Computed values

the reaction SiHCl3* → SiHCl2* + Cl* on Si-terminated TaSi2(10-12) precovered with 7.9 CH3O per nm² (1.53 nm² cell) was studied in optB88-vdW//rev-vdW-DF2 (remark: the same calculation in rev-vdW-DF2 missed its lab check on clean surfaces' barriers; the layer has a lower arrangement that the search missed; the surface itself rearranges; counts from the reactant's rearranged layer; the top may be too high, as its layer is in a higher form than the reactant's; the search may have missed a lower arrangement of the layer; may include a further rebuilding of the surface; the barrier may be too low, as DFT didn't follow the whole path), where its ETS − E(gas-phase reactant) equals 0.20 eV.
An O atom (bonded to 2 Ga and 1 Zn; to 2 Ga and 2 Zn without the defect; 2.63 Å from the defect) at an O vacancy (charge +2; the missing O was bonded to 2 In and 1 Ga; nearest metals In at 2.0 Å, Ga at 2.1 Å, In at 2.7 Å, Zn at 3.1 Å and Ga at 3.1 Å) in amorphous 4:1:1 indium-gallium-zinc oxide was studied in r2SCAN meta-GGA (remark: not checked against measurements; a learned potential made the glass; without the cell's charged background, about 0.2 eV higher per unit of positive charge; with the core hole its sign may differ), where its initial-state O 1s core-level binding energy shift relative to the O average in the defect-free film equals -0.06 eV and its O 1s binding energy shift in the initial-state approximation, relative to the same atom without the defect equals 0.14 eV.
an unsupported w-ZnO(0001) film (P6_3mc, 6 cation layers) (2×2 cell, with 4 × (F⁻ added on the positive face and H⁺ added on the negative face) per 36 Å² cell) was studied in r2SCAN+rVV10 (remark: not checked against measurements; the relaxation didn't fully converge; without spin, though a triplet is lower in r2SCAN+rVV10), where its average bond distance in metal layer 1 counting from the positively polarised surface equals 2.097 angstrom, its average bond distance in metal layer 2 counting from the positively polarised surface equals 1.964 angstrom, its average bond distance in metal layer 3 counting from the positively polarised surface equals 1.970 angstrom, its average bond distance in metal layer 4 counting from the positively polarised surface equals 1.971 angstrom, its average bond distance in metal layer 5 counting from the positively polarised surface equals 1.972 angstrom and its average bond distance in metal layer 6 counting from the positively polarised surface equals 2.014 angstrom.
the reaction of the SiO₂ model cluster Si(OSiH₃)₂(OH)-OH with two molecules of HF in water that breaks the Si–O bond (3 further explicit waters, etchant at 1 mol/L, its parts already together, associative path) was studied in LC-ωPBE-D3(BJ)/SMD//B3LYP-D4 (remark: this method missed its lab check; the change with temperature is unreliable), where its log₁₀(k_TST/s⁻¹) per bond (80 °C, [preassociated etchant] = 1 M) equals 1.3.
Within DD-r2SCAN, Cl on C's site next to vanadium (V, which isn't a vacancy) on Si's site in 4H-SiC [P63mc] (on the quasi-cubic site of C and the quasi-cubic site of Si, net spin 1 μB at charge +3 and 2 μB at charge +2) is found to have a ΔQ (+3/+2) of 1.33 amu^½ Å and a max. atomic displacement, +3/+2 of 0.16 angstrom.
Within ωB97M-V/C-PCM//B3LYP-D4, the H₃O⁺-promoted hydrolysis of the Si–N bond of the Si3N4 model cluster Si(NH₂)₃-NH₂ in water (no further explicit waters, etchant at 1 mol/L, associative path) (remark: this method missed its lab check; with so few waters the separated reactants lie too high, so the etchant seems too reactive) is found to have a complexation free energy at 25 °C (reactant complex minus separated reactants) of -114.6 kJ mol⁻¹, a ΔG_TS1 referenced to the separate reactants (Si–O bond making and H transfer, T = 25 °C) of -57.3 kJ mol⁻¹, a ΔG(INT) vs. separated reactants (adduct, 25 °C) of -182.1 kJ mol⁻¹, a ΔG of TS2 vs. separated reactants (Si–N cleavage, 25 °C) of -150.3 kJ mol⁻¹ and a relative free energy of the product complex (PC) at 25 °C, with the sum of the isolated reactants set to zero of -173.6 kJ mol⁻¹.
A pair made of F at an interstitial site and In-site Hf in bixbyite indium oxide [Ia3̄, No. 206] (charge +1, spin 1/2, on the In site with 6 O at a mean 2.19 Å, about C1 symmetry, nucleus: F with 1 Hf at 2.07 Å, 1 In at 2.17 Å and 1 O at 2.23 Å, part of the defect, 2.23 Å from the atom with the most spin) was studied in r2SCAN on HSE06 geometries (remark: a lower, rearranged state exists; in a test radical the isotropic part was over 25% off the all-electron value), where its ¹⁹F isotropic hfc constant equals 155 MHz and its anisotropic hf coupling A_aniso of ¹⁹F (A∥ = A_iso + 2A_aniso) equals 158 MHz.
Within HSE06 hybrid DFT, Zn-site Co in zinc-blende ZnSe (in its lowest form at each charge) (remark: not checked against measurements) is found to have an Ω_rel at q = 0 of -1.0 Å³, a slope of the defect formation energy versus biaxial strain in the (001) plane (tensile positive) for charge state 0 of 3 meV/% and a formation energy change per unit tensile strain under [110] uniaxial stress, defect charge 0 of 2 meV/%.
the reaction HI* → H* + I* on Mo(110) precovered with 2.3 (Cp) per nm² (1.75 nm² cell) was studied in RPBE//rev-vdW-DF2 (remark: the saddle is mainly another motion than the bond's breaking), where its activation barrier relative to the adsorbed reactant equals 0.08 eV and its activation barrier for the back reaction starting from separately adsorbed products equals 2.53 eV.
A surface O atom (bonded to 5 La; 3.3 Å below the adsorbate-free surface's top heavy atom) beside the adsorbed product of the step O-H* + AlCl3 → O-AlCl2* + HCl on hydroxylated h-La₂O₃(0001) with 10.0 OH nm⁻² (coverage 0.83 per nm²) was studied in PBEsol ΔSCF on r2SCAN+rVV10 geometries (remark: its lab check passed, but had no case like this; one of several forms of this termination; the surface is metastable, as it has a lower form; the product may have lower forms; a little less sure, as it converged slowly), where its binding energy Eb of the oxygen 1s level with respect to the vacuum level of the surface without adsorbates (calibrated to one measured line) equals 531.87 eV.
The recoil ejection of SiO2 from the surface of H-capped Si₀.₅Ge₀.₅(100)-(2×1) surface (one H per dimer atom) to which 1.6 O per nm² have been added (kick along the outward normal to the group SiO2 as a whole with ligands that it shared with its neighbours, which has 1 Si-Si, 1 Si-Ge and 2 O-Si bonds to the surface and whose Si lies 2.70 Å below the highest atom, 1.22 nm² cell at 0 K, one trajectory after a recoil of 13.35 eV, the departing fragment being the kicked atoms with any ligands that hung on them, less any that have broken away) was studied in r2SCAN molecular dynamics, where its rise of the departing fragment at 8.24 fs equals 0.52 angstrom, its rise of the departing fragment at 17.07 fs equals 1.01 angstrom, its rise of the departing fragment at 28.91 fs equals 1.54 angstrom, its rise of the departing fragment at 42.41 fs equals 2.03 angstrom, its rise of the departing fragment at 58.91 fs equals 2.52 angstrom and its rise of the departing fragment at 78.41 fs equals 3.02 angstrom.
An O atom (bonded to 1 Ga and 3 Zn; 3.20 Å from the defect) at interstitial H (charge -1; as H on metal; nearest metals Zn at 1.6 Å, Zn at 1.7 Å, Ga at 2.7 Å, Zn at 3.0 Å and Ga at 3.5 Å) in a-Ga-Zn-O (cation ratio Ga:Zn = 1:2) was studied in HSE06 on r2SCAN geometries (remark: such values missed their lab check; a learned potential made the glass; usually not the lowest form at this charge; includes a lasting rearrangement of the glass), where its NQCC C_Q for ¹⁷O equals 2.79 MHz.
the reaction Ir(CH2CHCH2)3* + O* → Ir(CH2CHCH2)2(CH2CCH2)* + OH* on Ir(211) precovered with 7.7 O per nm² (1.82 nm² cell) was studied in optB88-vdW//rev-vdW-DF2 (remark: the same calculation in rev-vdW-DF2 missed its lab check on clean surfaces' barriers; the surface itself rearranges; the layer rearranges into a higher form than its reference, and a lower one may exist), where its activation energy Ea (reference: reactants adsorbed separately) equals 1.26 eV.
AlH(CH3)2 adsorbed on Al-terminated θ-CuAl2(001) precovered with 3.8 (Cp) per nm² (1.83 nm² cell) was studied in rev-vdW-DF2 (remark: the surface itself rearranges; an adsorbed state may be short-lived; the search may have missed a lower arrangement of the layer), where its Al–C bond length in the adsorbate equals 1.98 angstrom and its Al–H bond length in the adsorbate equals 1.61 angstrom.
A freestanding NW (wire axis ∥ [101̄0], D = 1.49 nm) of tungsten carbide (WC) [P6̄m2, No. 187] (84 atoms per repeat, as W42C42, 300 K, current along the wire, by projection on atomic spheres) was studied in r2SCAN meta-GGA (remark: magnetic here, unlike the bulk, perhaps spuriously; functionals differ widely on its moments; the k-mesh may miscount a channel), where its ballistic conductance fraction at undercoordinated sites equals 70.0 %.
the aqueous cleavage of the Si-P bond of SiH2(OH)-PH2 (a cluster model of phosphorus-doped silicon) by F⁻ with NH4⁺ (3 further explicit waters, etchant at 1 mol/L, its parts already together, associative path) was studied in B3LYP-D4/C-PCM (remark: this method missed its lab check), where its free energy difference at 25 °C between the two points that fix the ωB97M-V barrier (upper minus lower) equals 58.1 kJ mol⁻¹.
Within rev-vdW-DF2, a stack of MoS2, WS2 and WS2 (bottom to top) in AbA CaC BcB stacking (sites lettered from the bottom, anions in capitals, strained to a common lattice) (remark: not checked against measurements; this method probably binds layers somewhat too strongly) is found to have an interlayer binding energy per interface of 22.48 meV Å⁻².
Within harmonic transition-state theory on rev-vdW-DF2, CH₃CH₂I* → CH₂CH₂I* + H* on Ru(0001) precovered with 4.9 I/nm² (1.02 nm² cell) (remark: this method missed its lab check on clean surfaces' barriers) is found to have a lg(k_fwd/s⁻¹) at 200 °C of 2.7, a lg(k_fwd/s⁻¹) at 300 °C of 4.4, a lg(k_fwd/s⁻¹) at 400 °C of 5.6 and a common logarithm of the reaction probability per surface collision from the gas phase at 300 °C, layer blocking not included of -6.4.
Pb on Ba's site in tetragonal BaTiO3 [P4mm] was studied in HSE06 hybrid DFT (remark: the perfect host is probably unstable at 0 K; a further charge may be stable), where its only stable charge state equals 0.00 e.
Within ωB97M-V/SMD//B3LYP-D4, the aqueous cleavage of the Ge-O bond of Ge(GeH3)3-OH (a cluster model of germanium) by F⁻ (3 further explicit waters, etchant at 1 mol/L, associative path) (remark: this method missed its lab check; rough, as its top isn't a saddle) is found to have a base-10 logarithm of the per-bond Eyring rate in s⁻¹ at 25 °C and an etchant concentration of 1 mol L⁻¹ of -0.7 and a base-10 logarithm of the second-order rate constant per bond in L/(mol·s) from the Eyring equation at 25 °C and infinite dilution of -0.7.
Within PBEsol on HSE06 geometries, a pair made of Ga-site Zn and Ga-site Sc in alpha-gallium nitride (charge 0, spin 1/2, about Cs symmetry, nucleus: Ga with 4 N at 1.94 to 1.95 Å, 4.43 Å from the atom with the most spin, mean of 2 alike) (remark: the isotropic part lacks core polarization) is found to have an A_iso(⁶⁹Ga) of -9.35 MHz and a Ga-69 dipolar hyperfine constant A_dip (A∥ = A_iso + 2A_dip) of 0.68 MHz.
Within r2SCAN meta-GGA, a Ga vacancy with added 2 H near the interface of Al2O3 on GaN(0001) (3.4 Å into the GaN from interface 1, the Ga face, (0001), of GaN against Al2O3) (remark: one site in one model; one charge is only metastable; includes a wider rearrangement of the stack; an unsure charge correction; the same calculation in HSE06 missed its lab check) is found to have a +5/+3 trap level above the GaN valence band edge of -0.11 eV.
Within harmonic transition-state theory on rev-vdW-DF2, the reaction Mo(CH3NCH2)(N(CH3)2)3* → Mo(N(CH3)2)3* + CH3NCH2* on Si-terminated Mo5Si3(110) (remark: this method missed its lab check on barriers; further bonds break past the saddle) is found to have a lg(k_fwd/s⁻¹) at 200 °C of 0.4, a lg(k_fwd/s⁻¹) at 300 °C of 2.6, a lg(k_fwd/s⁻¹) at 400 °C of 4.1 and a log10 of the reverse rate constant in s⁻¹ at 300 °C, per site at unit coverages of -10.5.
An In atom (bonded to 6 O; 3.70 Å from the defect) at interstitial H (charge -1; as H on metal; nearest metals In at 1.8 Å, In at 1.9 Å, Zn at 2.8 Å, Ga at 2.9 Å and Zn at 3.2 Å) in amorphous 5:1:3 indium-gallium-zinc oxide was studied in HSE06 on r2SCAN geometries (remark: such values missed their lab check, which had only other elements; a learned potential made the glass; usually not the lowest form at this charge), where its QCC C_Q for In-115 equals -156 MHz.
Within r2SCAN+rVV10, a surface Ta atom (bonded to 5 N, and to Cl of the adsorbate; 0.6 Å below the adsorbate-free surface's top heavy atom) beside the adsorbed product of the step MoO2Cl2 → MoO2Cl* + Cl* on distorted, bare (100) slab of cubic TaN (coverage 0.65 per nm²) (remark: the thin slab distorts; the surface is metastable, as it has a lower form; the program warned about the relaxation's electronic state; the product may have lower forms) is found to have a shortest Ta–N bond of 2.15 angstrom, a maximum bond distance r_max(Ta–N) of 2.33 angstrom and a Ta–Cl bond length to the adsorbate of 2.37 angstrom.
Within HSE06 hybrid DFT, Mg on Si's site next to a vacancy of O in α-quartz SiO2 [P3221] (net spin 0 μB at charge 0 and 1 μB at charge -1, in a metastable form at charge 0) (remark: it has rearranged away from the named sites; such energies were too low in their lab check) is found to have a vertical emission energy for recombination of a conduction band electron with the defect in charge state 0 of 0.69 eV, a vertical optical transition energy for electron ionization at q = -1 of 5.97 eV, an Eem for hole capture at q = -1 (vertical, if radiative) of 1.85 eV and an optical ionization energy (vertical) for hole detrapping from charge 0 of 7.13 eV.
Ca migration by the vacancy mechanism in V2AlC [P63/mmc] (on Al's site, paired with a vacancy of Al) was studied in RPBE on r2SCAN geometries (remark: the same calculation in r2SCAN missed its lab check; an upper bound), where its Ea for diffusion at constant cv equals 0.56 eV.
the reaction SiCl4* → SiCl3* + Cl* on Ru/Si-terminated CsCl-type RuSi(110) precovered with 6.2 CO per nm² (0.97 nm² cell) was studied in rev-vdW-DF2 (remark: this method missed its lab check on clean surfaces' barriers; DFT didn't follow the whole path; the clean surface's value is doubtful), where its ΔEa,app (covered − clean), with gas-phase reference states equals 0.46 eV.
Within GGA-PBEsol, diffusion of Zr-site Ge via Zr vacancies in rock-salt zirconium nitride [Fm3̄m, No. 225] (path: the lowest for long-range travel) (remark: a rival form or path lies close; not checked against measurements) is found to have a migration volume (positive if pressure raises the barrier) of 7.1 Å³, a rate of change of the diffusion barrier with equibiaxial tensile strain in the (001) plane, lowest value over orientations of -235 meV/%, a strain derivative of the migration barrier for biaxial strain in the (001) plane (tensile positive), maximum over orientations of -173 meV/%, a (∂Em/∂ε)_min over orientations, uniaxial stress along [100], tension positive of -99 meV/% and a max. dE_m/dε over orientations (uniaxial stress ∥ [100], tensile ε > 0) of -46 meV/%.
gaseous YCl2(NHtBu)⁻ (doublet, anion of: (tert-butylamido)dichloroyttrium) was studied in ωB97X-D3(BJ), where its Hirshfeld partial charge on yttrium equals 0.17 e, its Hirshfeld charge per Cl atom equals -0.40 e, its HPA charge on the NHtBu ligand equals -0.37 e, its Hirshfeld spin population ρ_spin(Y) equals 0.93, its Hirshfeld spin population on each Cl atom equals 0.02 and its Hirshfeld spin population on the NHC(CH3)3 ligand equals 0.04.
Within rev-vdW-DF2, the CH₂C(OH)CHCO/Rh(100) adsorption system is found to have a change in zero-point energy upon adsorption of 0.01 eV, a net adsorbate charge (Bader partitioning of the electron density) of -0.60 e, an adsorbate-induced work function change, one adsorbate per 1.16 nm² of -0.54 eV and a wavenumber of the stiffest harmonic adsorbate mode of 3327 cm⁻¹.
Within r2SCAN meta-GGA, Ca interstitial migration in CuAu-I ordered In₀.₅Ga₀.₅As (an ordered alloy, path: the lowest for long-range travel within one plane, charge +2) (remark: a rival form or path lies close; not checked against measurements) is found to have a migration volume (positive if pressure raises the barrier) of 6.8 Å³, a dE_m/dε for in-plane biaxial strain, (001) plane (ε > 0 in tension) of -34 meV/%, a min. dE_m/dε over orientations (uniaxial stress ∥ [100], tetragonal cell, tensile ε > 0) of -61 meV/% and a (∂Em/∂ε)_max over orientations, uniaxial stress along [100] in the tetragonal setting, tension positive of 28 meV/%.